{"formula": "bare TiN(100) versus amorphous SiO2 with 4.1 OH per nm²", "case": "initial uptake of MoCl5 after the inhibitor hexafluoroacetylacetone (enol) (100 Pa; a full layer wherever it stays), precursor at 10 Pa", "xc": "transition-state theory on rev-vdW-DF2//r2SCAN+rVV10 (no better than guessing on published processes)", "remark": "this method missed its lab check on sticking probabilities; first steps on ideal surfaces, not a film's selectivity; one patch of a glass that a learned potential made; the limits are for a further step that takes 1 s or no time; the slab has a lower form; this approach missed its lab check on selectivity; uptake on SiO2 may be too low; uptake on TiN(100) may be too low", "lower bound on log10 of the TiN(100):SiO2 uptake-rate ratio at 250 °C": -35.3, "lower bound on log10 of the TiN(100):SiO2 uptake-rate ratio at 400 °C": -27.8, "lower bound on log10 of the TiN(100):SiO2 uptake-rate ratio at 550 °C": -23.1, "upper limit of the base-10 logarithm of the uptake rate on TiN(100) relative to SiO2 at 250 °C": -13.2, "upper limit of the base-10 logarithm of the uptake rate on TiN(100) relative to SiO2 at 400 °C": -10.7, "upper limit of the base-10 logarithm of the uptake rate on TiN(100) relative to SiO2 at 550 °C": -9.0}